Simulation summary

Within PBEsol, Rb2CdCl4 (I4/mmm) is found to have a formation energy of -1.66 eV/atom.
Cd2Pb2STe3 (P3m1) was studied in vdW-DF3-opt1, where its formation energy equals -0.33 eV/atom.